compound, system, functional, remark, ¹⁷O QCC (C_Q) [MHz]
amorphous InGaZnO₄ cooled from the melt at 270 K/ps, "O atom (bonded to 1 In, 1 Ga and 2 Zn; 2.97 Å from the defect) at interstitial H (charge -1; as H on metal; nearest metals Ga at 1.7 Å, In at 2.3 Å, Ga at 2.5 Å, Ga at 2.6 Å and Zn at 3.1 Å)", LAK on r2SCAN geometries, such values missed their lab check; a learned potential made the glass; usually not the lowest form at this charge, 2.17